formula & case & theory & remark & E$_B$(Mo 3d5/2) (E$_F$ = 0, calibrated to one experimental line) [eV] & E$_B$(Mo 3d5/2) − E$_B$(substrate Mo 3d5/2) [eV] \\
\hline
bare Mo(110) slab & surface Mo atom (bonded to H and 10 Mo, and to Si of the adsorbate; 0.1 Å above the adsorbate-free surface's top heavy atom; one of 2 alike) beside reacted SiH3(NEt2) (split into C4H11NSi (on Mo) and 2 × H (on Mo)), surface concentration Γ = 0.89 nm⁻² & PBEsol ΔSCF on r2SCAN+rVV10 geometries & its lab check passed, but had no case like this; other products may be lower & 227.64 & -0.25 \\